Computed values

formula  symmetry  system  functional  surface energy σ [J/m^2]
(001)-oriented tetragonal LuRu₂Si₂ surface  I4/mmm  another cut  r2SCAN meta-GGA  1.73
(110)-oriented tetragonal CeIr₂B₂C surface  I4/mmm  -  r2SCAN meta-GGA  1.99